Q: What does Eliashberg theory (on r2SCAN's linear response, with PBEsol's spin-orbit correction) give for orthorhombic In2Zr9Hf [Pmmm] (spin-orbit: if heavy)?
A: The intrinsic coherence length ξ0 (r²SCAN, SOC-corrected where applicable) is 29 nm, the r2SCAN Fermi-surface spread of the superconducting gap Δk, including any spin-orbit correction is 29 % and the λep⟨(ħω)²⟩ in r²SCAN, including any correction for spin–orbit coupling is 188 meV².

Q: What does Eliashberg theory (on r2SCAN's linear response, with PBEsol's spin-orbit correction) give for rhombohedral Zr3HfN4 [R-3m]?
A: The intrinsic coherence length ξ0 (r²SCAN, SOC-corrected where applicable) is 53 nm, the λep⟨(ħω)²⟩ in r²SCAN, including any correction for spin–orbit coupling is 1184 meV² and the α²F-weighted log-average phonon energy from r2SCAN, including any correction for SOC is 27.8 meV.

Task: estimate the Eliashberg theory (on r2SCAN's linear response, with PBEsol's spin-orbit correction) result for merenskyite (PdTe2).
Answer: intrinsic coherence length ξ0 (r²SCAN, SOC-corrected where applicable) 531 nm, λep⟨(ħω)²⟩ in r²SCAN, including any correction for spin–orbit coupling 77 meV² and α²F-weighted log-average phonon energy from r2SCAN, including any correction for SOC 9.8 meV

Task: estimate the Eliashberg theory (on r2SCAN's linear response, with PBEsol's spin-orbit correction) result for orthorhombic SnTi3O [Cmcm].
Answer: intrinsic coherence length ξ0 (r²SCAN, SOC-corrected where applicable) 28 nm, λep⟨(ħω)²⟩ in r²SCAN, including any correction for spin–orbit coupling 458 meV² and electron-phonon-coupling-weighted log-average phonon energy 17.3 meV

Task: estimate the Eliashberg theory (on r2SCAN's linear response, with PBEsol's spin-orbit correction) result for rhombohedral PtTe [R-3m] (spin-orbit: if heavy).
Answer: intrinsic coherence length ξ0 (r²SCAN, SOC-corrected where applicable) 3082 nm and λep⟨(ħω)²⟩ in r²SCAN, including any correction for spin–orbit coupling 65 meV²

Task: estimate the Eliashberg theory (on r2SCAN's linear response, with PBEsol's spin-orbit correction) result for tetragonal Be2Ta3 [P4/mbm].
Answer: intrinsic coherence length ξ0 (r²SCAN, SOC-corrected where applicable) 136 nm, λep⟨(ħω)²⟩ in r²SCAN, including any correction for spin–orbit coupling 387 meV² and α²F-weighted log-average phonon energy from r2SCAN, including any correction for SOC 15.7 meV

Q: What does Eliashberg theory (on r2SCAN's linear response, with PBEsol's spin-orbit correction) give for trigonal IrTe2 [P-3m1]?
A: The intrinsic coherence length ξ0 (r²SCAN, SOC-corrected where applicable) is 89 nm, the λep⟨(ħω)²⟩ in r²SCAN, including any correction for spin–orbit coupling is 135 meV² and the α²F-weighted log-average phonon energy from r2SCAN, including any correction for SOC is 10.0 meV.

Q: What does Eliashberg theory (on r2SCAN's linear response, with PBEsol's spin-orbit correction) give for hexagonal Ta3TiB8 [P6/mmm]?
A: The intrinsic coherence length ξ0 (r²SCAN, SOC-corrected where applicable) is 235 nm, the λep⟨(ħω)²⟩ in r²SCAN, including any correction for spin–orbit coupling is 1266 meV² and the α²F-weighted log-average phonon energy from r2SCAN, including any correction for SOC is 30.3 meV.

Task: estimate the Eliashberg theory (on r2SCAN's linear response, with PBEsol's spin-orbit correction) result for TaMoB2 [Amm2].
Answer: intrinsic coherence length ξ0 (r²SCAN, SOC-corrected where applicable) 157 nm, λep⟨(ħω)²⟩ in r²SCAN, including any correction for spin–orbit coupling 898 meV² and α²F-weighted log-average phonon energy from r2SCAN, including any correction for SOC 29.4 meV

Q: What does Eliashberg theory (on r2SCAN's linear response, with PBEsol's spin-orbit correction) give for tetragonal Al4Au3La2Ge [P4mm] (spin-orbit: if heavy)?
A: The intrinsic coherence length ξ0 (r²SCAN, SOC-corrected where applicable) is 675 nm and the λep⟨(ħω)²⟩ in r²SCAN, including any correction for spin–orbit coupling is 170 meV².

Task: estimate the Eliashberg theory (on r2SCAN's linear response, with PBEsol's spin-orbit correction) result for hexagonal Bi2RuZr6 [P-62m] (spin-orbit: if heavy).
Answer: intrinsic coherence length ξ0 (r²SCAN, SOC-corrected where applicable) 22 nm, r2SCAN Fermi-surface spread of the superconducting gap Δk, including any spin-orbit correction 53 % and λep⟨(ħω)²⟩ in r²SCAN, including any correction for spin–orbit coupling 159 meV²

Task: estimate the Eliashberg theory (on r2SCAN's linear response, with PBEsol's spin-orbit correction) result for trigonal Hf2ScN3 [P-3m1].
Answer: intrinsic coherence length ξ0 (r²SCAN, SOC-corrected where applicable) 152 nm, λep⟨(ħω)²⟩ in r²SCAN, including any correction for spin–orbit coupling 1065 meV² and electron-phonon-coupling-weighted log-average phonon energy 29.6 meV

Q: What does Eliashberg theory (on r2SCAN's linear response, with PBEsol's spin-orbit correction) give for CuSb [P63/mmc]?
A: The intrinsic coherence length ξ0 (r²SCAN, SOC-corrected where applicable) is 353 nm, the λep⟨(ħω)²⟩ in r²SCAN, including any correction for spin–orbit coupling is 91 meV² and the α²F-weighted log-average phonon energy from r2SCAN, including any correction for SOC is 10.0 meV.

Q: What does Eliashberg theory (on r2SCAN's linear response, with PBEsol's spin-orbit correction) give for cubic SnLa3O [Pm-3m]?
A: The intrinsic coherence length ξ0 (r²SCAN, SOC-corrected where applicable) is 84 nm, the λep⟨(ħω)²⟩ in r²SCAN, including any correction for spin–orbit coupling is 192 meV² and the α²F-weighted log-average phonon energy from r2SCAN, including any correction for SOC is 11.1 meV.

Task: estimate the Eliashberg theory (on r2SCAN's linear response, with PBEsol's spin-orbit correction) result for cubic Bi3Ca [Pm-3m].
Answer: intrinsic coherence length ξ0 (r²SCAN, SOC-corrected where applicable) 66 nm, λ⟨ω²⟩ 52.8 meV² and α²F-weighted log-average phonon energy from r2SCAN, including any correction for SOC 4.8 meV

Task: estimate the Eliashberg theory (on r2SCAN's linear response, with PBEsol's spin-orbit correction) result for monoclinic Sn5Ga2La4 [C2/m] (spin-orbit: if heavy).
Answer: intrinsic coherence length ξ0 (r²SCAN, SOC-corrected where applicable) 200 nm and λep⟨(ħω)²⟩ in r²SCAN, including any correction for spin–orbit coupling 62 meV²